A neutral Te interstitial in CdHg2SeTe2 (space group P3m1) (24-atom cell, from the pure elements) was studied in r2SCAN (remark: doubtful: it includes the strain energy of another functional's geometry), where its formation enthalpy equals 1.32 eV.
An isolated sheet of trigonal bismuth tellurium iodide (BiTeI) (space group P3m1) (thickness of 3 layers) was studied in PBE+D3(BJ) (remark: doubtful), where its CBM depth below vacuum equals 3.83 eV.
An isolated sheet of CdCl2-type cobaltous chloride (thickness 1 layer) was studied in LAK, where its maximum spin magnetic moment on a single atom equals 2.667 μB.
Within PBE+D3(BJ), an isolated sheet of monoclinic Bi₃I₃Pt₄Tl₂ (space group Cm) (thickness 1 layer) (remark: doubtful) is found to have a CBM depth below vacuum of 3.58 eV.
Within PBE, the (111) surface of SrH2 (space group Fm-3m) (10.2 Å film) is found to have a CBM depth below vacuum of 2.50 eV.
a monoclinic Ag₄Br₅Na(100) slab (space group C2/m) (d_slab = 17.9 Å) was studied in LDA, where its CBM depth below vacuum equals 5.48 eV.
Bi replacing Hf (BiHf) in trigonal HfS₂Se₂Zr (space group P-3m1) (1 out of 4) was studied in rev-vdW-DF2, where its calculated energy of the lowest unoccupied state relative to the highest occupied state equals 0.000 eV.
L12 Al₃Li was studied in PBE+D3, where its average DOS within approximately ±0.2 eV of the Fermi level equals 0.310 states/eV per atom and its average Fermi velocity equals 12.15 10⁵ m/s.
Within mBJ, N replacing O (NO) in cubic potassium metatantalate (KTaO₃) (space group Pm-3m) (16.7% N doping) is found to have a total spin magnetic moment of the cell of 1 μB and a maximum spin magnetic moment on a single atom of 0.750 μB.
Bi replacing Se (BiSe) in hexagonal S₂Se₂TaW (space group P-6m2) (1 out of 8) was studied in LDA (remark: doubtful), where its average DOS within approximately ±0.4 eV of the Fermi level equals 0.464 states/eV per atom.
A (111) film of Pd (about 9 Å thick) was studied in PBEsol, where its average DOS within approximately ±0.2 eV of the Fermi level equals 2.224 states/eV per atom.
Within PBEsol, a rhombohedral CoFeSi₄(11-20) slab (space group R-3m) (d_slab = 7.6 Å) (remark: doubtful) is found to have an average DOS within approximately ±0.2 eV of the Fermi level of 0.640 states/eV per atom.